First-principles data

We ran r²SCAN+rVV10 on HCOOH adsorbed on amorphous HfO2 with 6.7 OH per nm² (coverage 0.84 per nm², intact) (remark: one small patch, and a learned potential made the glass; at best metastable, as a reacted form is lower in r2SCAN+rVV10) and found that its net Bader charge of the adsorbate is -0.05 e and its vacuum-level change caused by the adsorbate is -0.11 eV.
We ran r²SCAN+rVV10 on adsorbed Mo(CO)6 on bare W(110) (coverage 0.88 per nm², intact) (remark: at best metastable, as a reacted form is lower in r2SCAN+rVV10) and found that its net Bader charge of the adsorbate is -3.40 e and its Φ(with adsorbate) − Φ(without adsorbate) is -0.09 eV.
We ran r²SCAN+rVV10 on BEt3 adsorbed on α-cristobalite SiO2(101) with 4.9 single silanols per nm² (coverage 0.61 per nm², intact) and found that its net Bader charge of the adsorbate is -0.01 e and its vacuum-level change caused by the adsorbate is -0.08 eV.
When CH3C(CH)N adsorbed on the Si-terminated (10-11) surface of hexagonal MoSi2 is calculated with rev-vdW-DF2, the net Bader charge of the adsorbate is -1.86 e, the ΔΦ upon adsorption (1 adsorbate per 1.07 nm²) is -0.51 eV and the upper end of the adsorbate's harmonic vibrational spectrum is 3045 cm⁻¹.